DFT results

formula  symmetry  case  functional  r2SCAN superconducting critical temperature from the anisotropic Eliashberg equations with any spin–orbit coupling (SOC) correction applied [K]
zirconium indium carbide (Zr3InC4)  Pm-3m, no. 221  -  anisotropic Eliashberg theory in r2SCAN  0.0
C2InZr3 MAX phase  -  -  anisotropic Eliashberg theory in r2SCAN  0.0
Ca-Cu-In compound CaCu6In6  Immm, no. 71  -  anisotropic Eliashberg theory in r2SCAN  0.0
GeSc2Se  R-3m, no. 166  -  anisotropic Eliashberg theory in r2SCAN  0.0
titanium vanadium carbide (Ti3VC4)  R-3m, no. 166  spin-orbit: if heavy  anisotropic Eliashberg theory in r2SCAN  2.9
Zr3In  Pm-3m  -  anisotropic Eliashberg theory in r2SCAN  0.4
vanadium indium carbide (V2InC)  P6_3/mmc, no. 194  -  anisotropic Eliashberg theory in r2SCAN  0.1
C40 NbSi2  P6222  -  anisotropic Eliashberg theory in r2SCAN  0.2